Crystal & Space group & experimental value & Theory & Remark & Formation energy [eV/atom] \\
\hline
Zr$_{2}$HfN & R-3m & - & HSE06 & doubtful: it includes the strain energy of another functional's geometry & -0.93 \\
Pt$_{4}$RuTa & F-43m & - & HSE06 & doubtful: it includes the strain energy of another functional's geometry & -0.14 \\
Ga$_{4}$Ti$_{9}$Hf$_{3}$N$_{2}$ & Fmmm & - & rMS-RPBEl & doubtful: it includes the strain energy of another functional's geometry & -0.63 \\
InAlGaScN$_{4}$ & Pm & - & LDA & doubtful: it includes the strain energy of another functional's geometry & -1.05 \\
Al6As5P & Cm & - & GGA-PBEsol & - & -0.46 \\
HfZr3S6 & C2/m & - & optB88-vdW & doubtful: it includes the strain energy of another functional's geometry & -1.89 \\
Li$_{2}$Pt$_{2}$La$_{4}$In$_{7}$Mg & P1 & - & HSE06 & doubtful: it includes the strain energy of another functional's geometry & -0.66 \\
SnInSc$_{4}$C$_{2}$ & P-6m2 & - & r²SCAN & - & -0.78 \\
KS & P-62m & formation enthalpy = -432.2 kJ/mol for K2S2 (298 K) & PET-OMAD-S (machine-learned potential) & - & -0.96 \\
Al$_{2}$La$_{2}$Se & R-3m & - & r²SCAN & - & -1.24 \\
K2Al2SeSTe2 & C2 & - & PET-OMAD-S (machine-learned potential) & - & -0.92 \\
Ta$_{2}$Cd$_{2}$O$_{7}$ & C2/m & - & SevenNet-l3i5 (machine-learned potential) & - & -2.22 \\
Sc6GeS5 & C2/m & - & HSE06 & doubtful: it includes the strain energy of another functional's geometry & -1.88 \\
Co$_{2}$CsP$_{2}$ & I4/mmm & - & r²SCAN & - & -0.59 \\
Sn$_{2}$V & P6$_{2}$22 & - & r²SCAN+rVV10 & - & 0.11 \\
Ba2Ca7 & P-31m & - & WC & - & 0.03 \\
Sc4GaAlN2 & P-6m2 & - & r²SCAN+SOC & doubtful: it includes the strain energy of another functional's geometry & -1.31 \\
SrAg2Bi2 & P4/nmm & - & r²SCAN & - & -0.38 \\
Cd4SnSe5 & I4/mmm & - & r²SCAN+rVV10 & - & -0.61 \\
Al$_{2}$Mo$_{2}$TaW$_{3}$ & Pmm2 & - & r²SCAN & - & -0.18 \\
Al$_{2}$ZnMgIr$_{4}$ & I4/mmm & - & LDA & - & -0.72 \\
CdCuAgSiTe$_{4}$ & I-4 & - & MACE-MPA-0 (machine-learned potential) & - & -0.21 \\
GaAgO$_{2}$ & Pna2$_{1}$ & - & LDA & doubtful: it includes the strain energy of another functional's geometry & -1.37 \\
Rb8SeSTe2 & P2/m & - & MACE-MPA-0+D3(BJ) (machine-learned potential) & - & -1.04 \\
OsCs$_{2}$O$_{2}$Cl$_{4}$ & I4/mmm & - & r²SCAN+rVV10 & - & -1.58 \\
AlGa$_{2}$In$_{3}$As$_{6}$ & C2 & - & LDA & doubtful: it includes the strain energy of another functional's geometry & -0.27 \\
Mn6Sn2CN & C2/m & - & BEEF-vdW & doubtful: it includes the strain energy of another functional's geometry & -0.01 \\
Zn$_{3}$S$_{2}$Te & P6$_{3}$mc & - & optPBE-vdW & doubtful: it includes the strain energy of another functional's geometry & -0.71 \\
CaLa2Pt2PdSn3 & Amm2 & - & r²SCAN & - & -1.05 \\
Ag$_{3}$Pd$_{2}$Mg$_{4}$ & P-3m1 & - & MACE-MPA-0 (machine-learned potential) & - & -0.42 \\
In$_{6}$AuCo$_{2}$Pd & Pm & - & GGA-PBEsol & - & -0.15 \\
Sn$_{3}$PtPd$_{2}$Sc$_{3}$ & P-6 & - & TM & doubtful: it includes the strain energy of another functional's geometry & -0.96 \\